DFT results

crystal & space group & case & theory & result \\
\hline
tetragonal Al$_2$SiSe & I$\bar{4}$2d, no. 122 & electron transport & r2SCAN + spin-orbit coupling & maximum S²σ/τ at room temperature 6.7 ×10¹⁰ W/(m K² s); maximum S²σ/τ at 600 K 21 ×10¹⁰ W/(m K² s); maximum S²σ/τ at 900 K 39 ×10¹⁰ W/(m K² s) \\
tetragonal TaSiAs & P4/nmm, no. 129 & - & PBEsol + spin-orbit coupling & energy of the highest-frequency phonon mode 60 meV \\